DFT results

Q: What does BLYP give for monoclinic Sc₂PdZn₆ (110) in C2/m (9.5 Å film) (remark: doubtful: it includes the strain energy of another functional's geometry)?
A: The γ_surf is 0.66 J/m².